Within r2SCAN+rVV10, a full inhibitor layer of iodoethane (bound by EtI + H* → C2H5* + HI) on amorphous Al2O3 film surface with an areal OH density of 7.2/nm² (inhibitor coverage 4.5 nm⁻² (molecules), 1.11 nm² cell) (remark: one patch of a glass that a learned potential made; the full layer is unfavourable at 200 °C and 100 Pa; the slab has a lower form) is found to have a mean length of the C-O bonds to the surface of 1.42 Å, a mean Bader charge of a molecule's largest adsorbed fragment of 0.56 e and a change in the cell's dipole moment from the uninhibited surface (positive if its positive end points outward) of 0.09 e Å.
Within r2SCAN+rVV10, perovskite BaZrO3 ((001) film at 0% biaxial strain, space group I4/mcm) (remark: not checked against measurements; its symmetry isn't settled) is found to have a calculated band gap of 3.74 eV.
a two-atom system of uncharged B and Na in free space (lowest-energy electronic solution found, vs. two non-interacting atoms) was studied in scalar-relativistic r2SCAN (remark: not checked against measurements), where its interaction energy (2 Å apart) equals -0.411 eV and its interaction energy (2.2 Å apart) equals -0.915 eV.
the reaction acac* + HCOOH* → Hacac* + HCOO* on Mo(111) (Hacac: acetylacetone (enol), acac: acetylacetonate) was studied in rev-vdW-DF2 (remark: this method missed its lab check), where its activation barrier from the separately adsorbed reactants equals 0.77 eV.
propane adsorbed on α-cristobalite SiO2(101) with 4.9 single silanols per nm² (non-dissociative adsorption, θ = 0.61 nm⁻²) was studied in r2SCAN+rVV10 (remark: this method missed its lab check), where its adsorption energy (negative if bound) equals -0.31 eV.
Within r2SCAN meta-GGA, a Ga atom (bonded to 4 O; 3.82 Å from the defect) at interstitial H (charge +1; as a hydroxyl; nearest metals Ga at 2.4 Å, Ga at 2.6 Å, Ga at 2.6 Å, Ga at 2.8 Å and Ga at 3.4 Å) in amorphous Ga-Zn oxide (Ga:Zn = 5:1) (remark: such values missed their lab check; a learned potential made the glass; includes a lasting rearrangement of the glass) is found to have a quadrupole coupling C_Q of ⁷¹Ga of 21.5 MHz and a field-gradient asymmetry η of 0.62.
Within harmonic transition-state theory on rev-vdW-DF2, the reaction Ru(EtCp)* + O* → Ru(cyclo[C(CH2CH3)CCHCHCH])* + OH* on Ru(10-15) (remark: this method missed its lab check on barriers; the barrier may be far too high, as the path may not begin at the reactant's lowest pose) is found to have a log10 of the forward rate constant in s⁻¹ (200 °C, per site at unit coverages) of -2.4, a log10 of the forward rate constant in s⁻¹ (300 °C, per site at unit coverages) of 0.4, a log10 of the forward rate constant in s⁻¹ (400 °C, per site at unit coverages) of 2.3 and a log10 of the backward rate constant in s⁻¹ (300 °C, per site at unit coverages) of 4.1.
An In atom (bonded to 4 O; to 5 O without the defect; 2.42 Å from the defect) at an O vacancy (charge 0; the missing O was bonded to 1 In, 1 Ga and 2 Zn; nearest metals Zn at 1.7 Å, Ga at 1.8 Å, Zn at 2.3 Å, In at 2.4 Å and Zn at 2.9 Å) in melt-quenched amorphous InGaZnO4 (quench rate 3 K/ps) was studied in LAK on r2SCAN geometries (remark: such values missed their lab check, which had only other elements; a learned potential made the glass; the sign means little, as η is near 1), where its quadrupole coupling C_Q of ¹¹⁵In equals 209 MHz.
SiC (P63mc) (4H polytype, in tension along [2-1-10], other stresses relaxed) was studied in r2SCAN meta-GGA, where its distance between the Si-C neighbours that the load stretches most (at 0% tensile strain) equals 1.885 Å, its distance between the Si-C neighbours that the load stretches most (at 1% tensile strain) equals 1.893 Å, its distance between the Si-C neighbours that the load stretches most (at 2.5% tensile strain) equals 1.906 Å, its distance between the Si-C neighbours that the load stretches most (at 5% tensile strain) equals 1.930 Å, its distance between the Si-C neighbours that the load stretches most (at 7.5% tensile strain) equals 1.955 Å and its distance between the Si-C neighbours that the load stretches most (at 10% tensile strain) equals 1.980 Å.
Within GGA-PBEsol, wurtzite AlN with Zn on 25% of the cation sites and Ge on 25% of the cation sites (stress-free, one quasi-random Al24Zn12Ge12N48 cell, single domain) (remark: not checked against measurements) is found to have an elastic constant C11 of 330 GPa, an elastic constant C12 of 125 GPa, an elastic constant C13 of 98 GPa, an elastic constant C33 of 357 GPa and an elastic constant C44 of 89 GPa.
The reaction Al-N + H2 → Al-H + H-N of one molecule with one Al-N bond in amorphous AlN network (at one 2.09 Å bond picked for a low transition state, with the attacked Al bonded to 4 N, and the leaving N to 4 Al at angles of 107°, 107° and 130° to the bond, in the product) was studied in r2SCAN+rVV10 (remark: a learned potential made the glass; other bonds change too; the molecule falls apart with no barrier), where its distance from the attacked Al to the leaving N equals 3.32 Å, its distance from the attacked Al to the molecule's attacking H equals 1.65 Å, its distance from the molecule's attacking H to the transferred H equals 1.57 Å and its distance from the leaving N to the transferred H equals 1.04 Å.
The etch step (*Si)3Si(CH3) + HCl(g) → (*Si)2SiCl(CH3) + *SiH (HCl breaking the Si-Si back bond) on slab of Si(111) in which every first-layer atom is bonded to one CH3 (simulation cell of 1.15 nm²) was studied in r2SCAN+rVV10 (remark: this method missed its lab check on barriers), where its activation barrier (from the adsorbed state) equals 2.09 eV, its transition-state energy (relative to the separated reactants) equals 1.95 eV and its reverse barrier equals 1.01 eV.
Within r2SCAN on HSE06 geometries, a nitrogen–fluorine defect pair (N_i–F_O) in monoclinic hafnium(IV) oxide (P21/c) (charge +1, spin 1/2, on the O site with 3 Hf at a mean 2.08 Å, about C1 symmetry, nucleus: O with 4 Hf at 2.13 to 2.27 Å, 2.77 Å from the atom with the most spin) (remark: this charge is never the stable one) is found to have a quadrupole coupling eQVzz/h of ¹⁷O of -0.83 MHz and a net spin on the atom (in its Voronoi cell) of 0.030 electrons.
gaseous CF3CH2 (name: 2,2,2-trifluoroethyl radical) was studied in r2SCAN-D4//ωB97X-D3(BJ) (remark: this method's mean absolute error is over its lab check's limit), where its adiabatic electron affinity equals 1.30 eV.
a slab model of the orthorhombic Pca21 ZrO2 (011) surface (free-standing, 8 cation layers) (in-plane lattice biaxially strained by +3%, c is the polar axis, negative face decorated with H⁺ and positive face with OH⁻, each at 1 per 40 Å²) was studied in r2SCAN+rVV10 (remark: not checked against measurements), where its mean bond length in cation layer 7 (counted from the polarization's positive face) equals 2.164 Å and its mean bond length in cation layer 8 (counted from the polarization's positive face) equals 2.102 Å.
Within r2SCAN meta-GGA, an O atom (bonded to 4 Zn; 2.60 Å from the defect) at an O vacancy holding one H (charge -1; as H on metal; the missing O was bonded to 2 In and 2 Zn; nearest metals In at 1.3 Å, In at 1.7 Å, In at 2.8 Å, Zn at 3.8 Å and Ga at 3.8 Å) in amorphous In-Ga-Zn oxide (In:Ga:Zn = 3:1:2) (remark: such values missed their lab check; a learned potential made the glass; metals trap two of the electrons, and in HSE06 such forms are almost never as stable as charge +1) is found to have a quadrupole coupling C_Q of ¹⁷O of 1.08 MHz and a field-gradient asymmetry η of 0.54.
Within r2SCAN+rVV10 on rescaled PBEsol geometries, the solute Ru on the (111) surface of Cu (Fm-3m) (unreconstructed, with the B step (close-packed, with a triangular microfacet), on the vicinal (332) surface with terraces 11.7 Å wide, one Ru per 7.6 Å of step, relative to Ru in place of a top-layer Cu atom in the terrace's middle) (remark: not checked against measurements; relaxed with another moment than this method's) is found to have a site energy (in place of a step-edge Cu atom) of 0.41 eV, a site energy (in place of a top-layer Cu atom at the step's foot) of -0.26 eV, a site energy (attached to the step as an adatom, with the extra Cu atom at the bulk's energy) of 0.97 eV and a site energy (as an adatom on the terrace, with the extra Cu atom at the bulk's energy) of 1.97 eV.
a near-interface Si dangling bond with three Si back-bonds at HfO2/Si(001) (0.6 Å into the Si from interface 1, the upper (001) face of Si against HfO2, total charge 0, reaction: Si-H → H in one of that atom's back bonds) was studied in RPBE (remark: one path at one site in one model; the same calculation in HSE06 missed its lab check), where its forward barrier equals 1.35 eV, its reverse barrier equals 0.06 eV and its reaction energy (final less initial state) equals 1.29 eV.
Within a collision-limit estimate on CCSD(T)//PBE0-D3(BJ), the gas-phase reaction Si(NH2)(OMe)3 → Si(NH2)(OMe)2 + OMe (remark: not checked against measurements) is found to have a log10 of an upper bound on the high-pressure rate constant in s⁻¹ (200 °C) of -38.1, a log10 of an upper bound on the high-pressure rate constant in s⁻¹ (300 °C) of -28.1 and a log10 of an upper bound on the high-pressure rate constant in s⁻¹ (400 °C) of -21.1.
the aqueous oxidation of the Ge-Si bond of GeF3-SiH3 (a cluster model of SiGe) by H2O2 (3 further explicit waters, etchant at 1 mol/L, multistep oxidation) was studied in B3LYP-D4/C-PCM (remark: this method missed its lab check; another path, with a much lower barrier, may be taken instead; ωB97M-V's barriers for Ge and SiGe are far above those from measured etch rates), where its Gibbs energy rise at 25 °C (between the two points that set ωB97M-V's barrier) equals 45.6 kJ/mol.
Within rev-vdW-DF2, the dissociation of adsorbed Al(CH3)3 into adsorbed Al(CH3)2 and CH3 on mixed Al/Ni-terminated NiAl(110) precovered with 12.8 aluminum atoms per nm² (in-plane cell area 0.94 nm²) (remark: this method missed its lab check on clean surfaces' barriers; an adsorbed state may be short-lived; the surface itself rearranges; no saddle, as the path falls straight to the products; a reactant or product has no intact minimum) is found to have an energy of the proposed path's top above the separately adsorbed products of 0.10 eV.
A phosphorus–hafnium defect pair (P_Si–Hf_Si) in β-trisilicon tetranitride (q = -1, point group C1, approximately Cs) was studied in PBEsol at r2SCAN's lattice (remark: the structure may be metastable in r2SCAN), where its bond length P-N (the shortest at the defect) equals 1.626 Å.
Al-terminated θ-CuAl2(101) with a flat, clean surface (cut leaving the top layer 0.34 Å over a (Cu) layer, smallest surface repeat unit) was studied in r2SCAN meta-GGA (remark: not checked against measurements), where its fraction of electrons reflected into another band equals 0.35.
the reaction CH2NH2* → CH2* + NH2* on Si/Ti-terminated C54-TiSi2(131) (axes a < b < c) was studied in rev-vdW-DF2 (remark: not checked against measurements), where its reaction energy (each species adsorbed separately) equals -0.75 eV.